Calculated properties

Crystal & Space group & Case & Method & Result \\
\hline
tetragonal Ta$_{3}$Ni$_{4}$Sn$_{4}$ & I$\bar{4}$2m & (112) face, spin-unpolarized & r²SCAN & E$_{surf}$ 1.82 J m-2 \\
rhombohedral Tl$_{2}$PoTe$_{3}$ & R$\bar{3}$m & - & r²SCAN & E$_{form}$ -0.19 eV per atom \\